| crystal | case | functional | remark | result |
|---|---|---|---|---|
| initially clean Si(100)-p(2×2) with buckled dimers after adsorption of 6.8 F atoms per nm² | surface area of 1.18 nm² per cell | r2SCAN+rVV10 | this method missed its lab check on level shifts | valence band maximum of the slab relative to vacuum -6.71 eV; vacuum-aligned CBM energy of the slab -5.48 eV |
| OH-terminated SiO2(101) (α-cristobalite, single silanols, 4.9 OH nm⁻²) | etch step (*O)SiF3 + COF2(g) → *OCOF + SiF4(g) (COF2 breaking the last Si-O back bond; once the site has reacted with 2 HF), simulation cell of 1.63 nm² | r2SCAN+rVV10 | - | slab HOMO energy vs. vacuum after reaction, with any gas-phase product removed -8.20 eV; E_LUMO − E_vac of the slab (after the step, any gaseous product desorbed) -1.57 eV; change in outward dipole moment per cell after the reaction step and removal of any gaseous product, relative to the surface before the step 0.03 e Å |